Ni3Zr2Hf [Amm2], uniaxial strain ∥ [100]: +3.6%
functional: DFT (PBE)
V/N: 17 Å³/atom

CdCo2SnO6 [R3]
functional: PET-OMat-S (machine-learned potential)
V/N: 11 Å³/atom